Formula, Case, Functional, Remark, Co-adsorption energy of both molecules before reaction (negative if bound) [eV], Reaction energy (from the separated reactants to the separated products) [eV], "Reaction energy (from the separated reactants to the separated products, at the best site found) [eV]", "Reaction energy (from the separated reactants to the adsorbed products, before desorption) [eV]"
"α-quartz SiO2(0001) (bare, siloxane-bridged surface, no silanols)", "etch step (*O)2SiF2 + HF(g) + NH3(g) → (*O)SiF3 + *OH + NH3(g) (HF breaking the Si-O back bond, with NH3 as the proton's relay; once the site has reacted with 2 HF), 1.44 nm² surface cell", HSE06-D3(BJ)//r2SCAN+rVV10, not checked against measurements, -1.03, -0.24, -0.50, -1.03